| crystal | symmetry | case | functional | remark | result | experiment |
|---|---|---|---|---|---|---|
| monoclinic PbB2Se3S | C2, no. 5 | - | SCAN | doubtful: it includes the strain energy of another functional's geometry | E_f -0.4 eV atom⁻¹ | - |
| tetragonal V3Nb intermetallic | P4/mmm, no. 123 | - | PBEsol | - | wavenumber of the lowest-lying optical phonon at the Brillouin zone centre (negative if imaginary) 156.1 cm^-1 | - |
| orthorhombic TiSiC2 | Pmn21, no. 31 | - | mBEEF | - | average electron effective mass 0.58 m_0 | - |
| cubic YScCu2 intermetallic | Fm-3m, no. 225 | - | r2SCAN | - | wavenumber of the lowest-lying optical phonon at the Brillouin zone centre (negative if imaginary) 72.08 cm^-1 | - |
| hexagonal Fe3MgSn2 intermetallic | P6/mmm, no. 191 | - | HSE06 | doubtful | E_f 0.1 eV atom⁻¹ | - |
| tetragonal RhNiZn2 intermetallic | P4/mmm, no. 123 | - | HSE06 | - | wavenumber of the lowest-lying optical phonon at the Brillouin zone centre (negative if imaginary) 94.82 cm^-1 | - |
| triclinic beryllium zinc cadmium selenide Be4Zn3CdSe8 | P1, no. 1 | - | r2SCAN | - | calculated band gap Eg 2.9 eV | - |
| orthorhombic Sr3AsP | Pmmn, no. 59 | - | rev-vdW-DF2 | - | mean atomic volume 32 Å^3/atom | - |
| triclinic CsGeSeS2 | P1, no. 1 | - | DD-RSH-CAM | - | calculated band gap Eg 3.7 eV | - |
| alpha-Ti | P63/mmc, no. 194 | - | PET-OMAD-S (machine-learned potential) | - | incompressibility 109 GPa | bulk modulus 107.7 GPa (293 K) |
| tetragonal Zr2Ga intermetallic | I4/mcm, no. 140 | - | HSE06 | - | calculated band gap Eg 0.0 eV | band gap 0 eV (C16, a metal, no gap) |
| tetragonal BaLiIn3 intermetallic | I-4m2, no. 119 | at the lattice parameters of BaZnIn3 | HSE06 | - | calculated band gap Eg 0.0 eV | - |